Calculated properties

gas-phase reaction B(tBu)Cl2 → BCl2 + tBu | ωB97M(2)//PBE0-D3(BJ) (remark: not checked against measurements) | BDE at 298 K: 412.7 kJ mol⁻¹
adsorbate-free Mo(110), surface Mo atom (bonded to 10 Mo, and to Si of the adsorbate; level with the adsorbate-free surface's top heavy atom) beside reacted SiMe3Cl (split into C3H9Si (on Mo) and Cl (on Mo)), adsorption density 0.89 nm⁻² | r²SCAN+rVV10 (remark: other products may be lower) | Mo-Mo bond length (min): 2.64 Å | maximum Mo–Mo bond length: 3.18 Å | interatomic distance of the Mo-Si bond (substrate to adsorbate): 2.64 Å
bare TiN(100) slab, reaction Ru(dmbd)(CO)3 → Ru(CO)3* + dmbd* (Ru(dmbd)(CO)3 = tricarbonyl(2,3-dimethylbutadiene)ruthenium) at a full inhibitor layer of pyridine (bound by pyridine → C5H4N* + ½ H2; 4.5 per nm²), lateral cell area 1.78 nm², under 10 Pa of gas | transition-state theory on r²SCAN+rVV10 (remark: not checked against measurements; from a constrained structure, not a true saddle; its electronic state is in doubt; the final products' energy is unknown; with estimated vibrations) | log10(r_net / s⁻¹) per site at 150 °C, competing reactions neglected: -67.8 | log10(r_net / s⁻¹) per site at 250 °C, competing reactions neglected: -55.5 | log10(r_net / s⁻¹) per site at 350 °C, competing reactions neglected: -47.1
S-doped Rh Σ5 (310)[001] symmetric tilt grain boundary (fcc), most energetically favourable interstice, solute density of one atom per 0.91 nm² | r²SCAN (remark: this method missed its lab check) | energy change on moving the solute from a substitutional site in bulk Rh to the segregation site: -1.84 eV
a free-standing (210) film of 5 cation layers cut from brookite (Pbca) TiO2, indexed on a 9.2 × 5.4 × 5.1 Å cell, bare | r²SCAN+rVV10 (remark: not checked against measurements) | average bond length d_avg in cation layer 1 from the surface (mean of both sides of the slab): 1.913 Å | average bond length d_avg in cation layer 2 from the surface (mean of both sides of the slab): 1.941 Å | average bond length d_avg in cation layer 3 from the surface (mean of both sides of the slab): 1.943 Å
CH3CCH adsorbed on the Ru (0001) facet | rev-vdW-DF2 (remark: this method missed its lab check) | E_ads (negative if bound): -3.10 eV | E_form using CH4 gas and H2 gas as references: 1.73 eV
gas-phase dissociation BCl(OMe) → BCl + OCH3 | CCSD(T)//ωB97X-D3(BJ) (remark: not checked against measurements) | D_0: 4.02 eV
α-quartz silicon(IV) oxide, (O_{i}–O_{i}) defect complex, charge +1, spin 1/2, about C2 symmetry, nucleus: O with 2 Si at 1.64 Å, 2.08 Å from the atom with the most spin, mean of 2 alike | HSE (remark: the sign means little, as η is near 1) | CQ(¹⁷O): -5.10 MHz | EFG asymmetry (Vxx − Vyy)/Vzz: 0.91
CCCCC adsorbed on the Al-terminated RuAl(100) surface | rev-vdW-DF2 (remark: this method missed its lab check) | E_form using CH4 gas and H2 gas as references: 9.37 eV
amorphous-phase InGaZnO4, Zn atom (bonded to 3 O and 1 H; to 4 O without the defect; 1.69 Å from the defect) at interstitial H (charge -1; as H on metal; nearest metals Zn at 1.7 Å, Zn at 1.7 Å, Ga at 2.8 Å, Zn at 3.4 Å and Ga at 3.5 Å) | LAK on r²SCAN geometries (remark: such values missed their lab check; a learned potential made the glass; usually not the lowest form at this charge; includes a lasting rearrangement of the glass; the sign means little, as η is near 1) | ⁶⁷Zn NQCC (C_Q): -21.4 MHz
isolated S⁰–Ru⁰ atom pair, lowest-energy state found, with respect to the isolated atoms | scalar-relativistic r²SCAN (remark: not checked against measurements) | interaction energy at a separation of 2 Å: -4.331 eV
Al(N(CH3)2)(Me-amd) adsorbed on Al/Ni-terminated NiAl(110), Me-amd: N,N'-dimethylacetamidinate | rev-vdW-DF2 | smallest bond length between Al of the adsorbate and Ni of the surface: 2.36 Å | shortest Al(adsorbate)–Al(surface) bond length: 2.81 Å | smallest bond length between N of the adsorbate and Al of the surface: 2.06 Å | intramolecular Al–N bond length of the adsorbed species: 1.94 Å | maximum C-N bond length within the adsorbate: 1.48 Å | intramolecular Al–C bond length of the adsorbed species: 2.35 Å
amorphous HfO2 with 6.7 OH/nm², reaction O-[C3H9Si]* + Hf(NMe2)4 → O-Hf(NMe2)3* + [C3H9Si]NMe2 (Hf(NMe2)4 = tetrakis(dimethylamido)hafnium) at a full inhibitor layer of (dimethylamino)trimethylsilane (bound by SiMe3(NMe2) + H* → SiC3H9* + C2H7N; 2.5 per nm²), surface cell area 1.19 nm² | optB88-vdW//r²SCAN+rVV10 (remark: not checked against measurements; an unconfirmed saddle; one patch of a glass that a learned potential made; other bonds change too) | energy of the transition state with respect to the separated reactants: 0.70 eV | ΔE‡ (from the adsorbed state): 1.92 eV
β-gallium sesquioxide, P_{O}, charge 0, spin 1/2, on the O site with 3 Ga at a mean 1.91 Å, about Cs symmetry, nucleus: Ga with 6 O at 1.94 to 2.08 Å, 4.51 Å from the atom with the most spin, mean of 2 alike | HSE (remark: this charge is never the stable one) | ⁶⁹Ga nuclear quadrupole coupling eQV_zz/h: 11.3 MHz | EFG asymmetry (Vxx − Vyy)/Vzz: 0.08 | spin-up minus spin-down electron count in the atom's Voronoi cell: 0.003 electrons | site-projected net spin of s character (PAW sphere): 0.001 electrons | local p-channel spin population (PAW-sphere projection): 0.002 electrons | Nd↑ − Nd↓ in the atom's PAW sphere: 0.001 electrons
electron-impact cracking of SiF3O gas to SiOF2⁺ + F + 2e⁻ | r²SCAN-D4//ωB97X-D3(BJ) (remark: not checked against measurements) | 0 K thermochemical threshold energy: 15.78 eV
gas-phase dissociative electron attachment e⁻ + Mo(NMe2)2 → Mo(NMe2) + NMe2⁻ | B2GP-PLYP-D3(BJ)//ωB97X-D3(BJ) (remark: not checked against measurements) | 0 K thermochemical threshold energy: 2.86 eV
wurtzite Al0.75Sc0.25N with Zr on 6.25% of the cation sites and compensating vacancies on 2.08% of the cation sites, stress-free, one quasi-random Al32Sc12Zr3N48 cell, single domain | r²SCAN (remark: the same calculation in r2SCAN+rVV10 missed its lab check) | 33 component of the piezoelectric strain tensor d: 19.8 pm/V | 31 component of the piezoelectric strain tensor d: -6.8 pm/V | 15 component of the piezoelectric strain tensor d: -1.9 pm/V | thin-film piezoelectric coefficient d33,f along c, substrate-clamped: 12.06 pm/V
wurtzite AlN with In on 16.7% of the cation sites, stress-free, one quasi-random Al40In8N48 cell, single domain | GGA-PBEsol (remark: not checked against measurements) | e33: 1.40 C/m2 | e31: -0.62 C/m2 | e15: -0.38 C/m2 | effective e31 of a clamped film: -1.05 C/m2
amorphous oxide with a metal composition of In:Ga:Zn = 5:1:6, H on metal at an O vacancy holding one H (charge -1; with two electrons trapped on metals) | HSE06 on r²SCAN geometries (remark: such values missed their lab check, which had only other elements; a learned potential made the glass; most sites may ionize in a larger cell; some sites aren't minima in HSE06; some sites include a lasting rearrangement of the glass; most sites are probably less stable than at charge +1) | site-averaged ²H NMR quadrupolar coupling magnitude C_Q (12 sites): 0.065 MHz | min. absolute ²H QCC (C_Q, 12 sites): 0.037 MHz | upper end of the range of ²H C_Q magnitudes at 12 sites: 0.097 MHz | 1σ scatter of absolute ²H C_Q values over 12 sites: 0.018 MHz
reaction cyclo[CH(Si)CHCHCHCH]* → (Cp)* + Si* on Si-terminated IrSi(011) (axes b < a < c) | rev-vdW-DF2 (remark: this method missed its lab check) | reaction barrier measured from the adsorbed reactant: 0.47 eV
elementary step *Al(CH3)3Cl + *WCl4 → *Al(CH3)2Cl + *W(CH3)Cl4 on the W(110) surface | harmonic transition-state theory on RPBE//rev-vdW-DF2 (remark: a bond is so stretched that an adsorbate may be little more than its pieces; the barrier may be far too high, as the path may not begin at the reactant's lowest pose; the path may not begin at the reactant's pose; only an estimate, as no saddle converged) | log10 of the forward rate constant in site⁻¹ s⁻¹ at 200 °C and unit coverages: -2.9 | log10 of the forward rate constant in site⁻¹ s⁻¹ at 300 °C and unit coverages: 0.1 | log10 of the forward rate constant in site⁻¹ s⁻¹ at 400 °C and unit coverages: 2.2
Al(CH3)3F adsorbed on the Al-terminated Al3Ti(110) surface | optB88-vdW//rev-vdW-DF2 (remark: the same calculation in rev-vdW-DF2 missed its lab check) | E_f (vs. Al(s), CH4(g), HF(g), H2(g)): -0.90 eV
bare GaN(10-10), surface Ga atom (bonded to 4 N, and to Hf of the adsorbate; 1.2 Å below the adsorbate-free surface's top heavy atom) beside the adsorbed product of the step HfCl4 → HfCl3* + Cl*, coverage 1.01 per nm² | HSE06 ΔSCF on r²SCAN+rVV10 geometries (remark: its lab check passed, but had no case like this; its calibration, in a metal, may not carry over; the product may have lower forms) | Ga 2p3/2 binding energy (referenced to the vacuum level of the adsorbate-free surface, calibrated to one measured line): 1122.04 eV
aqueous cleavage of the Hf-O bond of Hf(OH)3-OSi(OH)3 (a cluster model of a silicate of Hf) by water, extra explicit H2O: 3, medium: pure water, reaction: hydrolysis | ωB97M-V/SMD//B3LYP-D4 (remark: this method missed its lab check; the change with temperature is unreliable; the metal has fewer neighbors than in many solids, so may react far more easily than its film; the metal may hold too few waters; ωB97M-V's barriers on metals are below measured ones; forms with a further bridge, which can be much lower, were left out) | Gibbs free energy barrier at 80 °C (largest rise from the reactants or any preceding minimum): 55.7 kJ mol⁻¹ | log10 k (Eyring, per bond, k in s⁻¹, 80 °C, pure water): 4.6 | Gibbs free energy barrier at 160 °C (largest rise from the reactants or any preceding minimum): 57.7 kJ mol⁻¹ | log10 k (Eyring, per bond, k in s⁻¹, 160 °C, pure water): 6.0
the gas-phase reaction GaHBr2 → GaHBr + Br | r²SCAN-D4//PBE0-D3(BJ) (remark: not checked against measurements) | BDE at 298 K: 358.9 kJ mol⁻¹
amorphous Al2O3 with 7.2 OH per nm², MoO2Cl2 adsorbed on a full inhibitor layer of CF3C2H4SH (bound by CF3C2H4SH + OH* → C3H4SF3* + H2O; 2.7 per nm²), less one molecule per cell,, 1.11 nm² cell | HSE06-D3(BJ)//r²SCAN+rVV10 (remark: not checked against measurements; one patch of a glass that a learned potential made; the slab has a lower form) | molecular adsorption energy (negative if bound): -1.56 eV
Ca-doped m-ZrO2 (P21/c), 3.12 cat% Ca, with 1.56% compensating O vacancies, lattice-matched to the polar phase's (111) plane under +3% biaxial strain, own minimum-energy orientation, cation disorder from a single Zr31CaO63 SQS | HSE06 on r²SCAN+rVV10 geometries (remark: not checked against measurements) | HOMO energy relative to the polar Pca2_1 film, anion-aligned: -0.15 eV | CBM position referenced to the CBM of the polar Pca21 film, using anion alignment: -0.13 eV
isolated Al⁰–Cl⁰ atom pair, lowest-lying state found, rV(r)/(Z_1Z_2) in atomic units | scalar-relativistic r²SCAN (remark: not checked against measurements) | screening function Φ(R = 1.5 Å): 0.00129 | screening function Φ(R = 1.6 Å): -0.000284 | screening function Φ(R = 1.8 Å): -0.00223
CF3C(O)CC(O)O(a) → CF3C(O)CCO(a) + O(a) on the Cu(111) facet | harmonic transition-state theory on optB88-vdW//rev-vdW-DF2 (remark: the same calculation in rev-vdW-DF2 missed its lab check on barriers) | lg(k_fwd/s⁻¹) at 200 °C: 7.9 | lg(k_fwd/s⁻¹) at 300 °C: 8.8 | lg(k_fwd/s⁻¹) at 400 °C: 9.5 | lg(k_rev/s⁻¹) at 300 °C, site-normalised, unit coverages: 9.3
perovskite BaTiO3 with 1 Sn for Ti in 8 formula units, stress-free | r²SCAN+rVV10 (remark: not checked against measurements) | E_form from 0.875 perovskite-type BaTiO3 and 0.125 perovskite-type BaSnO3: -5.7 meV per formula unit
gaseous SiH2(AsH3), name: (arsine)dihydridosilicon | ωB97M-V//ωB97X-D3(BJ) | Si 3p character of the orbital vacated on vertical ionization: 59 % | Si 3s character of the orbital vacated on vertical ionization: 24 % | H 1s character of the orbital vacated on vertical ionization: 13 % | √⟨r²⟩ of the orbital emptied upon vertical ionization: 1.7 Å
SnP3 in R-3m, r2SCAN structure | r²SCAN | Sharvin conductance per unit area through the (0001) plane: 0.337 ×10¹⁵ S/m² | Sharvin conductance per unit area through the (10-10) plane: 0.238 ×10¹⁵ S/m² | Sharvin conductance per unit area through the (11-20) plane: 0.244 ×10¹⁵ S/m² | Sharvin conductance per unit area through the (10-11) plane: 0.262 ×10¹⁵ S/m²